First-principles data

Formula & Symmetry & Theory & Remark & Energy of mixing from HfNbN2 and ZrNbN2 in the P-6m2 structure [meV/atom] \\
\hline
HfZrNb$_2$N$_4$ & Pmm2, orthorhombic & PET-MAD-S 1.6 (machine-learned potential) & - & -1.086 \\
Hf3ZrNb4N8 & P-6m2 & LDA & doubtful: it includes the strain energy of another functional's geometry & 0.394 \\